Rh(111)-supported Fe5 cluster, unreacted adsorbed state by r2SCAN+rVV10 (remark: this method missed its lab check; the program warned about an electronic state; the slab's magnetism may be an artefact; its magnetic state differs between methods) => energy change on going from the flat-lying to the heaped or upright form 1.05 eV
4-atom silver cluster on oxygen-covered W(110) (1/2 monolayer, three-fold hollows, 2×1), unreacted adsorbed state by r2SCAN+rVV10 (remark: this method missed its lab check; a larger cell may hold a lower, longer shape) => energy change on going from the flat-lying to the heaped or upright form -0.18 eV
3-atom antimony nucleus on the clean RuO2(110) surface, unreacted adsorbed state by PBEsol (remark: the same calculation in r2SCAN+rVV10 missed its lab check; the slab's magnetism may be an artefact) => energy change on going from the flat-lying to the heaped or upright form 1.30 eV
5-atom nickel cluster supported on the bare (10-10) surface of wurtzite ZnO, unreacted adsorbed state by r2SCAN+rVV10 (remark: this method missed its lab check) => energy change on going from the flat-lying to the heaped or upright form 0.28 eV